Computed values

| formula | space group | case | method | remark | result |
|---|---|---|---|---|---|
| TiTaN2 | I41/amd | interstitial Ru, an ordered alloy | r2SCAN | not checked against measurements | solution energy of Ru relative to bulk Ru 7.70 eV |
| the gas-phase reaction ZnCl(NHEt) → ZnCl(NH2) + C2H4 | - | - | transition-state theory on CCSD(T)//PBE0-D3(BJ) | not checked against measurements | log10 of the HPL rate constant k∞ in s⁻¹ at 200 °C -17.2; log10 of the HPL rate constant k∞ in s⁻¹ at 300 °C -11.9; log10 of the HPL rate constant k∞ in s⁻¹ at 400 °C -8.1 |
| NH adsorbed on bare Rh(111) | - | coverage 1.01 per nm², intact | r2SCAN+rVV10 | - | sum of the net atomic Bader charges over the adsorbate -0.53 e; adsorption-induced work function change -0.31 eV; size of the Hirshfeld-partitioned spin moment on the adsorbed species 0.00 Bohr magnetons |
| amorphous HfO2 film with TiN(001) top and bottom electrodes and 5.2 × 10¹⁴ cm⁻² of extra oxygen | - | O atom (bonded to 2 Ti at 1.85 to 2.08 Å and 1 Hf at 2.06 Å; 2.4 Å from the defect's centre; 1.5 Å outside the electrode's outer plane) at interstitial F (2.5 Å into the amorphous HfO2 from the electrode's outer plane) in a stack | PBEsol ΔSCF on r2SCAN geometries | atoms' shifts narrowly missed their lab check; one small model of the interface; the stack has a lower, rebuilt form; includes a wider rearrangement of the stack; atoms move off their sites; the oxide's binding energies are probably too high | O 1s BE (vs. E_F, calibrated to one measured line) 529.49 eV |
| bare (111) face of copper | - | reaction Hf(NMe2)4 → C8H23HfN4* + H* (by C-H scission; Hf(NMe2)4 = tetrakis(dimethylamido)hafnium) at a full inhibitor layer of butylamine (bound by BuNH2 → C4H10N* + ½ H2; 6.1 per nm²), 1.48 nm² cell, gas at 10 Pa | transition-state theory on rev-vdW-DF2//r2SCAN+rVV10 | not checked against measurements; a surface atom is drawn up, over an unknown barrier; from a constrained structure, not a true saddle; with estimated vibrations | log10 of the rate constant from the adsorbed state in s⁻¹ at 250 °C -32.9 |
| elementary step Mo(OH)Cl4* + * → MoCl4* + OH* on Mo(111) | - | - | harmonic transition-state theory on rev-vdW-DF2 | this method missed its lab check on barriers; the path may rise further; only an estimate, as no saddle converged; further bonds break past the saddle | log10 of the rate constant of the forward reaction in s⁻¹ at 200 °C 12.1; log10 of the rate constant of the forward reaction in s⁻¹ at 300 °C 12.1; log10 of the rate constant of the forward reaction in s⁻¹ at 400 °C 12.1; log10 of the reverse reaction rate per site in s⁻¹ at unit coverages and 300 °C 12.6 |
| aqueous-phase scission of the silicon–oxygen bond in SiF3-OSiH3 (a molecular model for SiO2) by the HF2⁻ ion | - | 3 further explicit waters, etchant at 1 mol/L, associative path | ωB97M-V/SMD//B3LYP-D4 | this method missed its lab check | ΔG_RC relative to isolated reactants (T = 25 °C) 25.9 kJ mol⁻¹; free-energy difference at 25 °C (first intermediate, an adduct, minus separated reactants) -22.2 kJ mol⁻¹; TS2 free energy at 25 °C referenced to infinitely separated reactants (Si-F bond forming, 2 H transfers) -2.2 kJ mol⁻¹; Gibbs free energy change from the separated reactants to the second intermediate, an adduct, at 25 °C -33.3 kJ mol⁻¹; Gibbs free energy of the third intermediate (adduct) relative to the separated reactants at 25 °C -43.7 kJ mol⁻¹; Gibbs free energy of the fourth transition state (Si-O bond cleavage) relative to the separated reactants at 25 °C -17.8 kJ mol⁻¹ |
| densified SiO2 glass | - | one NH3 molecule, at one cell's bottleneck, in a ring of 6 Si and 6 O atoms, centred 2.05 Å from the nearest atom of the undisturbed glass, closest contact H to O 1.70 Å | transition-state theory on r2SCAN+rVV10 | not checked against measurements; the glass is a bond-switching model; a lower path may be missing; uncertain by an order of magnitude or more; a real film may be far more permeable | decimal logarithm of the permeability P (mol m⁻¹ s⁻¹ Pa⁻¹) of that simulation cell in the dilute-gas limit at 200 °C -36.6; decimal logarithm of the permeability P (mol m⁻¹ s⁻¹ Pa⁻¹) of that simulation cell in the dilute-gas limit at 400 °C -30.6; decimal logarithm of the permeability P (mol m⁻¹ s⁻¹ Pa⁻¹) of that simulation cell in the dilute-gas limit at 900 °C -24.4 |
| H2S on beta-Si3N4 (0001) having 6.0 NH2/nm² plus 6.0 NH/nm² | - | coverage 0.67 per nm², intact | r2SCAN+rVV10 | - | minimum H-bond length, adsorbate S-H···N (H···acceptor distance) 2.17 angstrom; largest Δr(S–H) upon adsorption 0.013 angstrom |
| (111) facet of NiSi, Ni/Si-terminated, with adsorbed SiH | - | 1.16 nm² cell | optB88-vdW//rev-vdW-DF2 | not checked against measurements | E_form per adsorbate (mean, 0.9 nm⁻², reference states SiH4(g), H2(g)) -0.86 eV; E_form per adsorbate (mean, 2.6 nm⁻², reference states SiH4(g), H2(g)) -0.85 eV; E_form per adsorbate (mean, 7.8 nm⁻², reference states SiH4(g), H2(g)) -0.38 eV; E_form per adsorbate (mean, 10.4 nm⁻², reference states SiH4(g), H2(g)) -0.33 eV; E_form per adsorbate (mean, 12.1 nm⁻², reference states SiH4(g), H2(g)) -0.22 eV |
| amorphous Al2O3 film with TiN(001) top and bottom electrodes and 5.2 × 10¹⁴ cm⁻² of extra oxygen | - | O atom (bonded to 2 Al at 1.80 to 1.82 Å and 1 Ti at 1.91 Å; 2.5 Å from the defect's centre; 1.8 Å into the amorphous Al2O3 from the electrode's outer plane) at an O vacancy (1.9 Å into the amorphous Al2O3 from the electrode's outer plane) in a stack | PBEsol ΔSCF on r2SCAN geometries | atoms' shifts narrowly missed their lab check; one small model of the interface; the stack has a lower, rebuilt form; the oxide's binding energies are probably too high | O 1s BE (vs. E_F, calibrated to one measured line) 530.59 eV |
| amorphous HfO2 surface bearing 6.7 OH groups per nm² | - | 1,2-ethanedithiol adsorbed, 1.19 nm² cell | r2SCAN+rVV10 | not checked against measurements; one patch of a glass that a learned potential made | non-dissociative adsorption energy (negative if bound) -1.20 eV |
| Al7BN8 | Cm | interstitial Zn, an ordered alloy | G0W0@r2SCAN + r2SCAN relaxation energies | a lower state may be missing; the guest may have taken a host atom's site; the host's gap may be too narrow; not converged with the cell's size; not checked against measurements | (2+/+) double donor level above the valence band 3.20 eV; (+/0) donor level above the valence band 3.66 eV |
| the reactant complex of the gas-phase insertion TaCl5 + SiH2 → Ta(SiH2Cl)Cl4 | - | singlet | ωB97M-V//ωB97X-D3(BJ) | not checked against measurements | enthalpy minus the summed enthalpies of the isolated reactants, all at 298 K -109.5 kJ mol⁻¹ |
| amorphous ternary oxide containing gallium and zinc in a mole ratio of 1 to 1 | - | Zn atom (bonded to 4 O; 2.59 Å from the defect) at interstitial H (charge -1; as a hydroxyl; nearest metals Ga at 2.5 Å, Ga at 2.5 Å, Zn at 2.5 Å, Zn at 2.6 Å and Zn at 2.8 Å) | r2SCAN | not checked against measurements; a learned potential made the glass; metals trap two of the electrons, and in HSE06 such forms are almost never as stable as charge +1; without the cell's charged background, about 0.2 eV higher per unit of positive charge; with the core hole its sign may differ | initial-state contribution to the Zn 1s binding energy shift from the average over Zn atoms in the defect-free film -0.47 eV; initial-state contribution to the Zn 1s binding energy shift, referenced to the same atom with no defect present -0.77 eV |
| otherwise H-terminated 4H-SiC(0001) with bilayer steps | - | reaction SiH3* → SiH2* + H* (decomposition of an adsorbed fragment; the group's H moves to a surface C atom that is two bonds from its site) at two neighbouring atoms of a step's edge (C-SiH3 and bare C), 2.62 nm² cell | ωB97M-V//r2SCAN+rVV10 | r2SCAN+rVV10 missed its lab check on barriers | activation energy barrier (E_a) 0.84 eV; reverse barrier 1.59 eV |
| gas-phase reaction C6H5NH2 + SiF(OSiH3)3 → HF + Si(OSiH3)3(NHC6H5) | - | second reactant: a molecular model of a fluoride; surface modeled: silica | transition-state theory with Eckart tunneling on PW6B95-D3(BJ)//ωB97X-D3(BJ) | not checked against measurements | common logarithm of the high-pressure limiting rate coefficient in cm³ molecule⁻¹ s⁻¹ at 100 °C -30.8; common logarithm of the high-pressure limiting rate coefficient in cm³ molecule⁻¹ s⁻¹ at 200 °C -28.0; common logarithm of the high-pressure limiting rate coefficient in cm³ molecule⁻¹ s⁻¹ at 300 °C -26.1; common logarithm of the high-pressure limiting rate coefficient in cm³ molecule⁻¹ s⁻¹ at 400 °C -24.7 |
| dissociative electron attachment to gas-phase WSF3 yielding F⁻ and WSF2 | - | - | ωB97M-V//ωB97X-D3(BJ) | not checked against measurements | minimum energy thermochemically required for the reaction at 0 K 1.50 eV |
| monoclinic ZrO2 | P21/c | Pd on Zr's site, charge -2 | r2SCAN | such values missed their lab check, which had only other elements | Zr 3d XPS binding energy shift from the pristine host (initial-state approximation, one atom 2.9 Å away from the defect center) -0.27 eV; Zr 3d XPS binding energy shift from the pristine host (initial-state approximation, one atom 3.2 Å away from the defect center) -0.27 eV; initial-state Zr 3d core-level binding-energy shift relative to the perfect crystal, averaged over 2 atoms 3.6 Å from the defect center (3rd highest value among 3 site types at that distance) -0.48 eV; Zr 3d BE(defective) − BE(pristine), initial state only, single atom, 2nd highest value of 3 kinds of site at 3.6 Å from the defect centre -0.40 eV; initial-state Zr 3d core-level binding-energy shift relative to the perfect crystal (single atom 3.6 Å from the defect center, highest value among 3 inequivalent sites at that distance) -0.32 eV; initial-state Zr 3d core-level binding-energy shift relative to the perfect crystal (single atom 4.1 Å from the defect center, lower value of the 2 inequivalent sites at that distance) -0.64 eV |
| isolated F⁰–Ar⁰ atom pair | - | lowest electronic state found, relative to the separate atoms | scalar-relativistic CCSD(T) | not checked against measurements | potential energy of interaction with the atoms 0.8 Å apart 82.59 eV; potential energy of interaction with the atoms 0.9 Å apart 49.19 eV; potential energy of interaction with the atoms 1 Å apart 30.42 eV; potential energy of interaction with the atoms 1.1 Å apart 19.64 eV; potential energy of interaction with the atoms 1.2 Å apart 13.22 eV; potential energy of interaction with the atoms 1.3 Å apart 9.108 eV |
| the gas-phase dissociative electron attachment e⁻ + WO2Br2 → WOBr2 + O⁻ | - | - | ωB97M-V//ωB97X-D3(BJ) | not checked against measurements; a ground state's spin is unsure | minimum energy thermochemically required for the reaction at 0 K 5.34 eV |
| dissociation of adsorbed TiBr4 into TiBr3* and Br* on Al-terminated Al3Ti(110) | - | - | rev-vdW-DF2 | this method missed its lab check; no saddle was found on the path | highest energy on the proposed pathway, relative to the vapour-phase reactant -2.02 eV |
| a bilayer of H-MoSTe (Te-Mo-S from the bottom) on WSe2 in AbA CbC stacking | - | sites lettered from the bottom, anions in capitals, strained to a common lattice | LDA | not checked against measurements | VBM relative to the vacuum level above -6.185 eV; E_CBM − E_vac (top side) -5.152 eV |
| ZrO2, tetragonal, S.G. P42/nmc, 6.25% of cation sites occupied by Ce | - | stress-free, one quasi-random Zr30Ce2O64 cell | r2SCAN+rVV10 | - | ρ 6.172 g cm⁻³; effective phonon frequency of the polar modes 213 cm-1 |